Q: What does DFT-PBEsol give for Ta3MoCo2Cu2 (space group P4mm)?
A: The energy of formation is 0.1 eV per atom.

Task: estimate the PBEsol+DMFT result for Mg1 O4 Ti2 (space group Cmcm).
Answer: largest lasting moment of a d shell in the paramagnet 0.209 μB, largest instantaneous moment of a d shell 1.342 μB and mass enhancement of the quasiparticles 1.432

Task: estimate the OFR2 result for infinite-layer LaNiO2 (at 15 GPa).
Answer: net moment 0.2 μB per atom

Q: What does SevenNet-0 (machine-learned potential) give for MgAg2TeSe4 (space group Imma) (+1% biaxial strain in the (010) plane)?
A: The energy relative to the unstrained cell is 0.805 meV/atom and the mean in-plane stress, positive in tension is 0.554 GPa.